Simulation summary

O vacancy with added H near the interface of monoclinic HfO2(001) on amorphous SiO2, 0.6 Å into the amorphous SiO2 from interface 1 / HSE06 (remark: one site in one model; a metastable level; the passivant doesn't stay bonded at the defect; this method missed its lab check) / height of the +2/+1 charge-state transition level above the valence band maximum of monoclinic HfO2: 1.76 eV